Computed values

1. SrO$_{2}$ (space group Pnma): r²SCAN electron effective mass including polaronic renormalisation 1.9 m₀
2. ZrInAuS$_{3}$ (space group Cmcm): r²SCAN EFG V$_{zz}$ (Au) -27.5 ×10²¹ V/m², asymmetry parameter of the electric field gradient at Au 0.44, absolute value of eQV_zz/h at the gold nucleus 363 MHz, highest NQR transition frequency for Au 187 MHz
3. RhCo$_{3}$Zr$_{4}$ (space group R-3m): r2SCAN + spin-orbit coupling magnetic anisotropy energy density 0.0055 MJ/m³, MAE 0.0016 meV per magnetic atom
4. Zn$_{2}$Ni$_{5}$Mn (space group I4/mmm): r2SCAN + spin-orbit coupling magnetic anisotropy energy density 0.0008 MJ/m³, MAE 0.0002 meV per magnetic atom
5. UAg$_{2}$Rb$_{2}$Te$_{4}$ (space group C2/m): r2SCAN+rVV10 EFG V$_{zz}$ (Rb) -1.45 ×10²¹ V/m², asymmetry parameter of the electric field gradient at Rb 0.10, absolute value of eQV_zz/h at the rubidium nucleus 4.67 MHz, highest NQR transition frequency for Rb 2.34 MHz, EFG V$_{zz}$ (Ag) -1.11 ×10²¹ V/m², asymmetry parameter of the electric field gradient at Ag 0.72
6. Ag$_{3}$AsO$_{4}$ (space group R3c): r²SCAN root mean square atomic displacement (Ag, ∥ c, 298 K) 0.164 angstrom, u$_{rms}$,⊥c(Ag, 298 K) 0.170 angstrom, root mean square atomic displacement (As, ∥ c, 298 K) 0.108 angstrom, u$_{rms}$,⊥c(As, 298 K) 0.112 angstrom, root mean square atomic displacement (O, ∥ c, 298 K) 0.136 angstrom, u$_{rms}$,⊥c(O, 298 K) 0.143 angstrom
7. Pb$_{2}$ZrTiO$_{6}$(110) (I4mm) [perovskite (100)]/Bi$_{2}$Al$_{4}$O$_{9}$(001) (Pbam) stack: r2SCAN+rVV10 with HSE06 band edges barrier height for holes going from Pb$_{2}$ZrTiO$_{6}$ to Bi$_{2}$Al$_{4}$O$_{9}$ 0.70 eV, barrier height for electrons going from Bi$_{2}$Al$_{4}$O$_{9}$ to Pb$_{2}$ZrTiO$_{6}$ 0.00 eV
8. YRuIrSi2 (space group I-4m2): r²SCAN EFG V$_{zz}$ (Ru) 1.37 ×10²¹ V/m², absolute value of eQV_zz/h at the ruthenium nucleus 15.3 MHz, highest NQR transition frequency for Ru 4.58 MHz